First-principles data

According to HSE06, WNiP2 (P6_3/mmc) (r2SCAN structure) has an areal ballistic conductance for transport normal to the (0001) plane of 0.310 ×10¹⁵ S/m², an areal ballistic conductance for transport normal to the (10-10) plane of 0.289 ×10¹⁵ S/m², an areal ballistic conductance for transport normal to the (11-20) plane of 0.285 ×10¹⁵ S/m² and an areal ballistic conductance for transport normal to the (10-11) plane of 0.294 ×10¹⁵ S/m².
According to r²SCAN, Ba2Cd3Bi4 (Cmce) (r2SCAN structure, axes a < c < b) (remark: without dispersion, so weakly bound layers or chains may lie too far apart) has an areal ballistic conductance for transport normal to the (111) plane of 0.243 ×10¹⁵ S/m².
At the PBEsol level, CaPd2As2 (I4/mmm) (r2SCAN structure) shows an areal ballistic conductance for transport normal to the (001) plane of 0.645 ×10¹⁵ S/m², an areal ballistic conductance for transport normal to the (100) plane of 0.456 ×10¹⁵ S/m², an areal ballistic conductance for transport normal to the (110) plane of 0.464 ×10¹⁵ S/m², an areal ballistic conductance for transport normal to the (101) plane of 0.488 ×10¹⁵ S/m² and an areal ballistic conductance for transport normal to the (111) plane of 0.476 ×10¹⁵ S/m².
At the HSE06 level, Ga (gallium) (Cmcm) (r2SCAN structure, axes a < c < b) (remark: the lattice has imaginary phonons at 295 K in one or more functionals) shows an areal ballistic conductance for transport normal to the (001) plane of 1.24 ×10¹⁵ S/m², an areal ballistic conductance for transport normal to the (100) plane of 0.919 ×10¹⁵ S/m², an areal ballistic conductance for transport normal to the (010) plane of 0.985 ×10¹⁵ S/m², an areal ballistic conductance for transport normal to the (110) plane of 0.935 ×10¹⁵ S/m², an areal ballistic conductance for transport normal to the (101) plane of 1.11 ×10¹⁵ S/m² and an areal ballistic conductance for transport normal to the (011) plane of 1.17 ×10¹⁵ S/m².
At the PBEsol level, CaAl2Si2 (P-3m1) (r2SCAN structure) shows an areal ballistic conductance for transport normal to the (0001) plane of 0.106 ×10¹⁵ S/m², an areal ballistic conductance for transport normal to the (10-10) plane of 0.153 ×10¹⁵ S/m², an areal ballistic conductance for transport normal to the (11-20) plane of 0.156 ×10¹⁵ S/m² and an areal ballistic conductance for transport normal to the (10-11) plane of 0.146 ×10¹⁵ S/m².
At the r2SCAN+SOC level, YPdSi (Pmmn) (r2SCAN structure, axes a < c < b) shows an areal ballistic conductance for transport normal to the (111) plane of 0.336 ×10¹⁵ S/m².
According to r²SCAN, CaCuP (P6_3/mmc) (r2SCAN structure) (remark: its Fermi surface is small, so slight doping could change this greatly; it has a gap, or nearly one, in some functional, so may be no metal) has an areal ballistic conductance for transport normal to the (0001) plane of 0.00926 ×10¹⁵ S/m², an areal ballistic conductance for transport normal to the (10-10) plane of 0.0151 ×10¹⁵ S/m², an areal ballistic conductance for transport normal to the (11-20) plane of 0.0151 ×10¹⁵ S/m² and an areal ballistic conductance for transport normal to the (10-11) plane of 0.0144 ×10¹⁵ S/m².
According to r²SCAN, OsO2 (osmium dioxide) (P4_2/mnm) (r2SCAN structure) has an areal ballistic conductance for transport normal to the (001) plane of 0.406 ×10¹⁵ S/m², an areal ballistic conductance for transport normal to the (100) plane of 0.458 ×10¹⁵ S/m², an areal ballistic conductance for transport normal to the (110) plane of 0.476 ×10¹⁵ S/m², an areal ballistic conductance for transport normal to the (101) plane of 0.433 ×10¹⁵ S/m² and an areal ballistic conductance for transport normal to the (111) plane of 0.438 ×10¹⁵ S/m².